Simulation summary

At the r2SCAN meta-GGA level, Ni₃Sn₂Bi₂ in C2/m, No. 12 shows a near-Fermi-level density of states (DOS, window half-width ≈ 0.2 eV) of 0.416 states/eV per atom.

At the DFT (PBE) level, the LiAuSn(112̄0) surface in P6₃/mmc, No. 194 (7.1 Å film) shows a near-Fermi-level density of states (DOS, window half-width ≈ 0.2 eV) of 0.453 states/eV per atom.